[r²SCAN + SOC] orthorhombic Ba2MgIr4Ge4 (space group Cmcm), r2SCAN structure, axes b < a < c: resistivity–mean free path product for transport along a, constant-λ approximation = 30.6 ×10⁻¹⁶ Ω m², ρ₀λ product along b (constant mean free path approximation) = 172 ×10⁻¹⁶ Ω m², ρλ along the c axis at constant λ = 35.1 ×10⁻¹⁶ Ω m², constant-mean-free-path ρλ (harmonic mean over the three principal axes) = 44.8 ×10⁻¹⁶ Ω m²
[r²SCAN + SOC] tetragonal SrCu2Si2 (space group I4/mmm) (remark: not checked against measurements): resistivity–mean free path product for transport along a, constant-λ approximation = 14.0 ×10⁻¹⁶ Ω m², ρλ along the c axis at constant λ = 10.3 ×10⁻¹⁶ Ω m², orientation-averaged ρ₀λ figure of merit in the constant-mean-free-path approximation = 12.5 ×10⁻¹⁶ Ω m²
[r²SCAN + SOC] cubic ScRu3C (space group Pm-3m) (remark: not checked against measurements): ρ₀ × λ, isotropic constant electron mean free path = 13.1 ×10⁻¹⁶ Ω m²
[LAK] tetragonal Y5Ni2Bi (space group I4/mcm), r2SCAN structure: resistivity–mean free path product for transport along a, constant-λ approximation = 30.6 ×10⁻¹⁶ Ω m², ρλ along the c axis at constant λ = 29.5 ×10⁻¹⁶ Ω m², constant-mean-free-path ρλ (harmonic mean over the three principal axes) = 30.2 ×10⁻¹⁶ Ω m²